Crystal  Case  Functional  Remark  Mean E_seg per solute atom (vs. most stable site in bulk CoSi₂, negative = bound) [eV]
F at the asymmetric 61.9° grain boundary (1 -5 5)/(-7 -1 1) (Σ17) in fluorite CoSi2  lowest-energy decoration found, 3.96 solute atoms per nm²  DFT-PBEsol  not checked against measurements; the solute changed the boundary's structure; a lower structure may exist  -2.99